diamond cubic silicon, nitrogen interstitial defect next to a substitutional germanium atom (N<sub>i</sub>–Ge<sub>Si</sub>), charge 0, spin 1/2, about Cs symmetry, nucleus: Si with 4 Si at 2.37 to 2.46 Å, 3.31 Å from the atom with the most spin by HSE (remark: the isotropic part lacks core polarization) => ²⁹Si Fermi contact term -88.3 MHz, ²⁹Si dipolar hyperfine coupling T (A∥ = a<sub>iso</sub> + 2T) 3.72 MHz